Simulation summary

We ran hybrid DFT (HSE06) on Mg on Si's site next to Si on C's site in 4H-SiC (P63mc) (on the hexagonal site of Si and the quasi-cubic site of C, net spin 2 μB at charge +2 and 1 μB at charge +1, in a metastable form at charge +2) (remark: it has rearranged away from the named sites; one charge is never the lowest (negative U); such energies were too low in their lab check) and found that its vertical emission energy if radiative (electron capture at charge +2) is 1.60 eV, its vertical photoionization energy (electron release from charge +1) is 2.93 eV, its vertical emission energy if radiative (hole capture at charge +1) is 0.21 eV and its vertical photoionization energy (hole release from charge +2) is 1.54 eV.